First-principles data

| Compound | Space group | System | Method | Remark | Defect formation enthalpy ΔHf [eV] |
|---|---|---|---|---|---|
| GeSi4 | R3m | neutral Si vacancy (site 2 of 8), 40-atom cell, Ge-rich | RPBE | doubtful: it includes the strain energy of another functional's geometry | 3.03 |